First-principles data

When UAsSe in P4/nmm, No. 129 is calculated with MACE-MPA-0 (machine-learned potential), the energy of formation is -0.96 eV per atom. When In₂Fe₅Cr in I4/mmm, No. 139 is calculated with PBEsol, the energy of formation is 0.19 eV per atom. We ran RPA@r²SCAN on NiCoAs in P6̄2m, No. 189 and found that its energy of formation is -0.14 eV per atom. We ran r²SCAN+D3(BJ) on ScIn2Te4 in R-3m and found that its energy of formation is -0.72 eV per atom. We ran rev-vdW-DF2 on ordered Ge₀.₅Sn₀.₅OBr in P4mm, No. 99 and found that its energy of formation is -1.08 eV per atom. We ran LDA on Hf2PtSi2 in C2/m (remark: doubtful: it includes the strain energy of another functional's geometry) and found that its energy of formation is -1.00 eV per atom. When TiAg₂S₂Te in Cmc2₁, No. 36 is calculated with PBEsol, the energy of formation is -0.46 eV per atom. When NiNb₂ in Fmmm, No. 69 is calculated with TM, the energy of formation is -0.09 eV per atom.